Calculated properties

reaction IrCp(CO)2* → Ir(CO)2* + (Cp)* on Ir(211) precovered with 5.5 H per nm², lateral cell area: 1.82 nm² / harmonic transition-state theory on RPBE//rev-vdW-DF2 (remark: an adsorbate's ring lies on the surface, and has nearly left its metal; the saddle is mainly another motion than the bond's breaking; may be too fast, as any rise to the separated fragments isn't counted) / log10 of the rate constant of the forward reaction in s⁻¹ at 200 °C 12.3 / log10 of the rate constant of the forward reaction in s⁻¹ at 300 °C 12.5 / log10 of the rate constant of the forward reaction in s⁻¹ at 400 °C 12.6
*SiH(CH₃)₃ → *Si(CH₃)₃ + *H on Mo(110) predosed with chlorine to 8.0 atoms nm⁻², lateral cell area: 1.12 nm² / harmonic transition-state theory on rev-vdW-DF2 (remark: this method missed its lab check on clean surfaces' barriers; the layer rearranges into a higher form than its reference, and a lower one may exist; may be too fast, as any rise to the separated fragments isn't counted) / log10 of the rate constant of the forward reaction in s⁻¹ at 200 °C 4.9 / log10 of the rate constant of the forward reaction in s⁻¹ at 300 °C 6.1 / log10 of the rate constant of the forward reaction in s⁻¹ at 400 °C 6.9 / log10 of the unblocked reaction probability per gas-surface encounter at 300 °C (no blocking by the layer) -6.9
surface reaction Si₂Cl₆* → SiCl₂SiCl₃* + Cl* on CoSi (100), Co/Si-terminated, carrying 6.8 Cl per nm² beforehand, lateral cell area: 1.17 nm² / harmonic transition-state theory on rev-vdW-DF2 (remark: this method missed its lab check on clean surfaces' barriers; may be too fast, as any rise to the separated fragments isn't counted) / log10 of the rate constant of the forward reaction in s⁻¹ at 200 °C -13.2 / log10 of the rate constant of the forward reaction in s⁻¹ at 300 °C -9.0 / log10 of the rate constant of the forward reaction in s⁻¹ at 400 °C -6.1 / log10 of the unblocked reaction probability per gas-surface encounter at 300 °C (no blocking by the layer) -22.3
reaction Ru(cyclo[CH2CHCHCHCHCH])(cymene)* → Ru(cymene)* + cyclo[CH2CHCHCHCHCH]* on Ru(10-11), cymene: p-cymene / harmonic transition-state theory on rev-vdW-DF2 (remark: this method missed its lab check on barriers; an adsorbate's ring lies on the surface, and has nearly left its metal; only an estimate, as no saddle converged) / log10 of the rate constant of the forward reaction in s⁻¹ at 200 °C 11.5 / log10 of the rate constant of the forward reaction in s⁻¹ at 300 °C 11.7 / log10 of the rate constant of the forward reaction in s⁻¹ at 400 °C 11.9
HCN* → CN* + H* on θ-CuAl₂(101) (Al/Cu-terminated) / harmonic transition-state theory on r2SCAN+rVV10//rev-vdW-DF2 (remark: the same calculation in rev-vdW-DF2 missed its lab check on barriers; a much lower path may exist) / log10 of the rate constant of the forward reaction in s⁻¹ at 200 °C 1.2 / log10 of the rate constant of the forward reaction in s⁻¹ at 300 °C 3.6 / log10 of the rate constant of the forward reaction in s⁻¹ at 400 °C 5.2 / log10 kb (s⁻¹ per site, unit coverages) at 300 °C 2.9 / log10 of the probability of reaction per surface impingement from the gas at 300 °C -0.4
reaction Al(N(CH3)2)(Me-amd)* → Al(Me-amd)* + N(CH3)2* on Al-terminated NiAl(100), Me-amd: N,N'-dimethylacetamidinate / harmonic transition-state theory on r2SCAN+rVV10//rev-vdW-DF2 (remark: the same calculation in rev-vdW-DF2 missed its lab check on barriers) / log10 of the rate constant of the forward reaction in s⁻¹ at 200 °C 1.9 / log10 of the rate constant of the forward reaction in s⁻¹ at 300 °C 3.9 / log10 of the rate constant of the forward reaction in s⁻¹ at 400 °C 5.4 / log10 kb (s⁻¹ per site, unit coverages) at 300 °C 2.0
the reaction CHCHCHCHCO* + O* → CCHCHCHCO* + OH* on Pt(111) / harmonic transition-state theory on RPBE//rev-vdW-DF2 / base-10 logarithm of the per-site forward rate constant in s⁻¹ at 200 °C and unit coverages -1.6 / base-10 logarithm of the per-site forward rate constant in s⁻¹ at 300 °C and unit coverages 1.0 / base-10 logarithm of the per-site forward rate constant in s⁻¹ at 400 °C and unit coverages 2.8 / log10 kb (s⁻¹ per site, unit coverages) at 300 °C -0.2
the reaction Rh(MeCp)(chd)* + O* → Rh(MeCp)* + cyclo[CH(O)CHCH2CH2CHCH]* on Rh(211) precovered with 7.9 O per nm², 1.78 nm² cell, chd: 1,3-cyclohexadiene / harmonic transition-state theory on optB88-vdW//rev-vdW-DF2 (remark: the same calculation in rev-vdW-DF2 missed its lab check on clean surfaces' barriers; the layer rearranges into a higher form than its reference, and a lower one may exist; an adsorbate's ring lies on the surface, and has nearly left its metal; the barrier may be too low, as DFT didn't follow the whole path; an earlier saddle may be higher; may be too fast, as any rise to the separated fragments isn't counted) / base-10 logarithm of the per-site forward rate constant in s⁻¹ at 200 °C and unit coverages 2.1 / base-10 logarithm of the per-site forward rate constant in s⁻¹ at 300 °C and unit coverages 4.0 / base-10 logarithm of the per-site forward rate constant in s⁻¹ at 400 °C and unit coverages 5.3
C-O bond scission in adsorbed CO to give C* + O* on Si/Ti-terminated Ti₅Si₃(0001) / harmonic transition-state theory on rev-vdW-DF2 (remark: this method missed its lab check on barriers; the program warned about an electronic state) / log10 of the rate constant of the forward reaction in s⁻¹ at 200 °C 3.5 / log10 of the rate constant of the forward reaction in s⁻¹ at 300 °C 5.2 / log10 of the rate constant of the forward reaction in s⁻¹ at 400 °C 6.4 / log10 of the probability of reaction per surface impingement from the gas at 300 °C 0.0
SiH₃CH₃* → SiH₂CH₃* + H* over RuSi(110) in the CsCl structure type, Ru/Si-terminated, carrying 2.1 TMM/nm², 0.97 nm² cell, tmm: trimethylenemethane / harmonic transition-state theory on rev-vdW-DF2 (remark: this method missed its lab check on clean surfaces' barriers; it may split as it lands) / log10 of the rate constant of the forward reaction in s⁻¹ at 200 °C 8.6 / log10 of the rate constant of the forward reaction in s⁻¹ at 300 °C 9.4 / log10 of the rate constant of the forward reaction in s⁻¹ at 400 °C 9.9
reaction Ru(acac)3* → Ru(CH3C(O)CC(CH3)O)(acac)2* + H* on Al-terminated RuAl(100) precovered with 1.9 CH3CH(CH2)CH3 per nm², 1.61 nm² cell, acac: acetylacetonate / harmonic transition-state theory on r2SCAN+rVV10//rev-vdW-DF2 (remark: the same calculation in rev-vdW-DF2 missed its lab check on clean surfaces' barriers; may be too fast, as any rise to the separated fragments isn't counted) / log10 of the rate constant of the forward reaction in s⁻¹ at 200 °C -10.0 / log10 of the rate constant of the forward reaction in s⁻¹ at 300 °C -5.9 / log10 of the rate constant of the forward reaction in s⁻¹ at 400 °C -3.1
elementary step CHCHCHCH* + * → CHCHCH* + CH* on Al-terminated Ni₂Al₃(101̄1) / harmonic transition-state theory on optB88-vdW//rev-vdW-DF2 (remark: the same calculation in rev-vdW-DF2 missed its lab check on barriers) / log10 of the rate constant of the forward reaction in s⁻¹ at 200 °C 4.4 / log10 of the rate constant of the forward reaction in s⁻¹ at 300 °C 6.0 / log10 of the rate constant of the forward reaction in s⁻¹ at 400 °C 7.1 / log10 kb (s⁻¹ per site, unit coverages) at 300 °C -7.0
SiFI₂* → SiFI* + I* on Co/Si-terminated CoSi₂(110) / harmonic transition-state theory on rev-vdW-DF2 (remark: this method missed its lab check on barriers) / log10 of the rate constant of the forward reaction in s⁻¹ at 200 °C 11.4 / log10 of the rate constant of the forward reaction in s⁻¹ at 300 °C 11.6 / log10 of the rate constant of the forward reaction in s⁻¹ at 400 °C 11.7 / log10 kb (s⁻¹ per site, unit coverages) at 300 °C 9.8
H-transfer step from adsorbed SiH₂(CH₃)₂ to the Ni(111) surface, SiH₂(CH₃)₂* → SiH(CH₃)₂* + H* / harmonic transition-state theory on r2SCAN+rVV10//rev-vdW-DF2 (remark: the same calculation in rev-vdW-DF2 missed its lab check on barriers; it probably has a faster way to split; no saddle was found on the path) / log10 of the rate constant of the forward reaction in s⁻¹ at 200 °C 13.0 / log10 of the rate constant of the forward reaction in s⁻¹ at 300 °C 13.1 / log10 of the rate constant of the forward reaction in s⁻¹ at 400 °C 13.1 / log10 kb (s⁻¹ per site, unit coverages) at 300 °C -2.4 / log10 of the probability of reaction per surface impingement from the gas at 300 °C 0.0
reaction Sc(N(CH3)2)3* → Sc(CH3NCH2)(N(CH3)2)2* + H* on Al/Sc-terminated Al3Sc(111) precovered with 5.4 C2H5 per nm², lateral cell area: 2.03 nm² / harmonic transition-state theory on rev-vdW-DF2 (remark: this method missed its lab check on clean surfaces' barriers; the barrier may be too high, as the path starts above the reactants' lowest state; may be too fast, as any rise to the separated fragments isn't counted) / log10 of the rate constant of the forward reaction in s⁻¹ at 200 °C 0.2 / log10 of the rate constant of the forward reaction in s⁻¹ at 300 °C 2.3 / log10 of the rate constant of the forward reaction in s⁻¹ at 400 °C 3.8 / log10 of the unblocked reaction probability per gas-surface encounter at 300 °C (no blocking by the layer) -7.4
splitting of adsorbed SiF₃ into adsorbed SiF₂ and one fluorine adatom on the silicon-terminated (210) face of HfSi (axis lengths b < c < a) / harmonic transition-state theory on RPBE//rev-vdW-DF2 / log10 of the rate constant of the forward reaction in s⁻¹ at 200 °C 10.5 / log10 of the rate constant of the forward reaction in s⁻¹ at 300 °C 10.9 / log10 of the rate constant of the forward reaction in s⁻¹ at 400 °C 11.3 / log10 kb (s⁻¹ per site, unit coverages) at 300 °C 9.6
surface decomposition of SiBrCl₂* to SiBrCl* + Cl* on the Si termination of Mo₅Si₃(110) / harmonic transition-state theory on r2SCAN+rVV10//rev-vdW-DF2 (remark: the same calculation in rev-vdW-DF2 missed its lab check on barriers) / log10 of the rate constant of the forward reaction in s⁻¹ at 200 °C 9.4 / log10 of the rate constant of the forward reaction in s⁻¹ at 300 °C 10.0 / log10 of the rate constant of the forward reaction in s⁻¹ at 400 °C 10.5 / log10 kb (s⁻¹ per site, unit coverages) at 300 °C 2.0
SiBrCl₂* → SiBrCl* + Cl* step on ZrSi₂(021) with Si termination and axes c < a < b / harmonic transition-state theory on optB88-vdW//rev-vdW-DF2 (remark: the same calculation in rev-vdW-DF2 missed its lab check on barriers; the barrier may be too low, as DFT didn't follow the whole path) / log10 of the rate constant of the forward reaction in s⁻¹ at 200 °C 9.4 / log10 of the rate constant of the forward reaction in s⁻¹ at 300 °C 10.0 / log10 of the rate constant of the forward reaction in s⁻¹ at 400 °C 10.3 / log10 kb (s⁻¹ per site, unit coverages) at 300 °C 4.6
the reaction Ta((CH3)3CN)(N(CH3)2)3(NH2)* → Ta((CH3)3CN)(N(CH3)2)3* + NH2* on N-terminated ε-TaN(10-11) / harmonic transition-state theory on rev-vdW-DF2 (remark: this method missed its lab check on barriers) / log10 of the rate constant of the forward reaction in s⁻¹ at 200 °C 9.2 / log10 of the rate constant of the forward reaction in s⁻¹ at 300 °C 9.6 / log10 of the rate constant of the forward reaction in s⁻¹ at 400 °C 9.9 / log10 kb (s⁻¹ per site, unit coverages) at 300 °C 0.5
the reaction Ni(CH2CHCH2)(Cp)* → Ni(cyclo[CCHCHCHCH])(CH2CHCH2)* + H* on Ni-terminated δ-Ni2Si(100) (axes b < a < c) / harmonic transition-state theory on rev-vdW-DF2 (remark: this method missed its lab check on barriers; an adsorbate's ring lies on the surface, and has nearly left its metal; close to its periodic image, so may depend on the cell's size; the barrier may be too low, as DFT didn't follow the whole path) / log10 of the rate constant of the forward reaction in s⁻¹ at 200 °C -0.5 / log10 of the rate constant of the forward reaction in s⁻¹ at 300 °C 1.9 / log10 of the rate constant of the forward reaction in s⁻¹ at 400 °C 3.6 / log10 kb (s⁻¹ per site, unit coverages) at 300 °C 1.6
iodine loss from adsorbed SiH₃I (SiH₃I* → SiH₃* + I*) on the Si/Ti-terminated C54-TiSi₂(131) slab with bulk axes a < b < c / harmonic transition-state theory on optB88-vdW//rev-vdW-DF2 (remark: the same calculation in rev-vdW-DF2 missed its lab check on barriers; it probably has a faster way to split; no saddle, as the path falls straight to the products) / log10 of the rate constant of the forward reaction in s⁻¹ at 200 °C 13.0 / log10 of the rate constant of the forward reaction in s⁻¹ at 300 °C 13.1 / log10 of the rate constant of the forward reaction in s⁻¹ at 400 °C 13.1 / log10 kb (s⁻¹ per site, unit coverages) at 300 °C 3.6 / log10 of the probability of reaction per surface impingement from the gas at 300 °C 0.0
Mo(NH)(PF₃)* → Mo(PF₃)* + NH* on the Mo/N-terminated β-Mo₂N(001) surface / harmonic transition-state theory on optB88-vdW//rev-vdW-DF2 (remark: the same calculation in rev-vdW-DF2 missed its lab check on barriers; close to its periodic image, so may depend on the cell's size; only an estimate, as no saddle converged) / log10 of the rate constant of the forward reaction in s⁻¹ at 200 °C 10.6 / log10 of the rate constant of the forward reaction in s⁻¹ at 300 °C 11.3 / log10 of the rate constant of the forward reaction in s⁻¹ at 400 °C 11.7 / log10 kb (s⁻¹ per site, unit coverages) at 300 °C 13.1
CH₃NCCH(ads) → CH₃N(ads) + CHC(ads) on ScSi(010) (Sc/Si termination, cell axes c < a < b) / harmonic transition-state theory on r2SCAN+rVV10//rev-vdW-DF2 (remark: the same calculation in rev-vdW-DF2 missed its lab check on barriers) / log10 of the rate constant of the forward reaction in s⁻¹ at 200 °C -1.7 / log10 of the rate constant of the forward reaction in s⁻¹ at 300 °C 0.9 / log10 of the rate constant of the forward reaction in s⁻¹ at 400 °C 2.7 / log10 kb (s⁻¹ per site, unit coverages) at 300 °C 7.6
cleavage of CH₃N* into CH₂N* and H* on Al/Cu-terminated η2-CuAl(001) (setting with b shortest and a longest) / harmonic transition-state theory on optB88-vdW//rev-vdW-DF2 (remark: the same calculation in rev-vdW-DF2 missed its lab check on barriers) / log10 of the rate constant of the forward reaction in s⁻¹ at 200 °C 9.7 / log10 of the rate constant of the forward reaction in s⁻¹ at 300 °C 10.2 / log10 of the rate constant of the forward reaction in s⁻¹ at 400 °C 10.5 / log10 kb (s⁻¹ per site, unit coverages) at 300 °C 10.8
the reaction HfCp(NH)Cl3* + H* → HfCp(NH)Cl2* + HCl* on Hf/N-terminated HfN(100) / harmonic transition-state theory on RPBE//rev-vdW-DF2 (remark: only an estimate, as no saddle converged; a reactant or product has no intact minimum) / base-10 logarithm of the per-site forward rate constant in s⁻¹ at 200 °C and unit coverages -23.3 / base-10 logarithm of the per-site forward rate constant in s⁻¹ at 300 °C and unit coverages -16.8 / base-10 logarithm of the per-site forward rate constant in s⁻¹ at 400 °C and unit coverages -12.3
reaction NH* + O* → OH* + N* on Al-terminated D023-ZrAl3(110) / harmonic transition-state theory on r2SCAN+rVV10//rev-vdW-DF2 (remark: the same calculation in rev-vdW-DF2 missed its lab check on barriers) / base-10 logarithm of the per-site forward rate constant in s⁻¹ at 200 °C and unit coverages -1.7 / base-10 logarithm of the per-site forward rate constant in s⁻¹ at 300 °C and unit coverages 0.8 / base-10 logarithm of the per-site forward rate constant in s⁻¹ at 400 °C and unit coverages 2.6 / log10 kb (s⁻¹ per site, unit coverages) at 300 °C 6.2
reaction Si₂H₆* → 2 SiH₃* on Ni/Si-terminated NiSi(111) precovered with 8.6 CO per nm², lateral cell area: 1.16 nm² / harmonic transition-state theory on optB88-vdW//rev-vdW-DF2 (remark: the same calculation in rev-vdW-DF2 missed its lab check on clean surfaces' barriers; the surface itself rearranges; the saddle has no imaginary mode on a rigid slab; the layer rearranges into a higher form than its reference, and a lower one may exist; DFT didn't follow the whole path) / log10 of the rate constant of the forward reaction in s⁻¹ at 200 °C -13.4 / log10 of the rate constant of the forward reaction in s⁻¹ at 300 °C -9.4 / log10 of the rate constant of the forward reaction in s⁻¹ at 400 °C -6.5
the reaction HCN* → CH* + N* on Si-terminated tetragonal WSi2(112) precovered with 12.1 N per nm², 1.24 nm² cell / harmonic transition-state theory on optB88-vdW//rev-vdW-DF2 (remark: the same calculation in rev-vdW-DF2 missed its lab check on clean surfaces' barriers; the surface itself rearranges; the layer rearranges into a lower form than its reference; the layer has a lower arrangement that the search missed; the barrier may be too high, as the path starts above the reactants' lowest state; the saddle has no imaginary mode on a rigid slab; counts from the reactant's rearranged layer; the top may be too high, as its layer is in a higher form than the reactant's; may include a further rebuilding of the surface; a lower path, on which other bonds change too, may exist; the barrier may be too low, as DFT didn't follow the whole path) / log10 of the rate constant of the forward reaction in s⁻¹ at 200 °C -5.9 / log10 of the rate constant of the forward reaction in s⁻¹ at 300 °C -2.6 / log10 of the rate constant of the forward reaction in s⁻¹ at 400 °C -0.3